{"formula": "IrIn₄I", "sg": "P4/nbm", "xc": "r2SCAN", "total magnetic moment per atom [μB/atom]": 0.00}
{"formula": "Li₅MnO₆", "sg": "C2/m", "xc": "r²SCAN+U", "total magnetic moment per atom [μB/atom]": 0.50}
{"formula": "K₂HfAs₂", "sg": "Ibam", "xc": "r²SCAN+rVV10", "total magnetic moment per atom [μB/atom]": 0.00}
{"formula": "MgZnSbN₃", "sg": "Cc", "xc": "r2SCAN", "total magnetic moment per atom [μB/atom]": 0.00}
{"formula": "CaVSiO5", "sg": "P21/c", "xc": "r2SCAN", "total magnetic moment per atom [μB/atom]": 0.00}
{"formula": "Ag12Te5S2", "sg": "P6/mmm", "xc": "PBE", "total magnetic moment per atom [μB/atom]": 0.00}
{"formula": "Na₃MnScO₃F₂", "sg": "P3m1", "xc": "r²SCAN+U", "total magnetic moment per atom [μB/atom]": 0.00}
{"formula": "LiInSn", "sg": "P63mc", "xc": "r2SCAN", "total magnetic moment per atom [μB/atom]": 0.00}
{"formula": "InPO₄·H₂O", "sg": "P1̄", "xc": "r2SCAN", "total magnetic moment per atom [μB/atom]": 0.00}
{"formula": "LaAuO₂", "sg": "Pnnm", "xc": "r2SCAN", "total magnetic moment per atom [μB/atom]": 0.00}
{"formula": "MnTi₃N₄", "sg": "I4/mmm", "xc": "r2SCAN", "total magnetic moment per atom [μB/atom]": 0.00}
{"formula": "RbK₂GdV₂O₈", "sg": "P3̄m1", "xc": "r2SCAN", "total magnetic moment per atom [μB/atom]": 0.50}
{"formula": "LiFe₂F₇", "sg": "C2/c", "xc": "r²SCAN+U", "total magnetic moment per atom [μB/atom]": 0.00}
{"formula": "GeO2", "sg": "Pnma", "xc": "r²SCAN+rVV10", "total magnetic moment per atom [μB/atom]": 0.00}
{"formula": "Sr₂Ni₃Sb₂O₁₂", "sg": "C2/m", "xc": "r2SCAN", "total magnetic moment per atom [μB/atom]": 0.00}
{"formula": "LiGaH₄", "sg": "I4₁/a", "xc": "r2SCAN", "total magnetic moment per atom [μB/atom]": 0.00}